DFT results

compound  space group  theory  remark  formation energy per atom [eV/atom]
Al2Co4FeCr  R-3m  optB88-vdW  doubtful: it includes the strain energy of another functional's geometry  -0.30
Co7Cu  Fm-3m  SevenNet-0 (machine-learned potential)  -  0.07